Calculated properties

[DFT-r2SCAN] 4H-SiC, As-P pair (As_Si–P_Si), 4H polytype, charge 0, on the Si site with 4 C at 1.88 to 1.89 Å and the Si site with 4 C at 1.89 to 1.90 Å: average Bader charge of 2 Si atoms 4.0 Å from the defect center = 2.71 e, average Bader charge of 2 Si atoms 4.1 Å from the defect center = 2.73 e, QTAIM charge of a single Si atom 4.5 Å away from the defect centre = 2.75 e, QTAIM charge of a single Si atom 5.5 Å away from the defect centre = 2.75 e